Compound, Space group, Functional, Result
Rb₂NaLuCl₆, Fm3̄m, r²SCAN+rVV10, shortest Lu–Cl distance 2.56 Å; shortest Na–Cl distance 2.66 Å; shortest Rb–Cl distance 3.69 Å
CrRh₄Ga₃, R3̄m, r2SCAN, calculated E_gap 0.00 eV